First-principles data

A defect pair of Zn replacing In and Hf replacing In in bixbyite In2O3 (charge +1, spin 1/2, on the In site with 6 O at a mean 2.19 Å and the In site with 6 O at a mean 2.19 Å, about C1 symmetry, nucleus: In with 6 O at 2.12 to 2.26 Å, 2.26 Å from the atom with the most spin) was studied in PBEsol on HSE06 geometries (remark: a lower, rearranged state exists), where its quadrupole coupling eQVzz/h of ¹¹⁵In equals 147 MHz and its net spin on the atom (in its Voronoi cell) equals -0.002 electrons.